First-principles data

Cl substituting for Al at the Σ7 (321)[-111] symmetric tilt grain boundary in CsCl-type NiAl, one solute atom per 0.92 nm² by RPBE (remark: not checked against measurements; the solute relaxes over 1 Å off that site) -> segregation energy from a substitutional site in bulk NiAl (negative if bound) (most stable site) -1.42 eV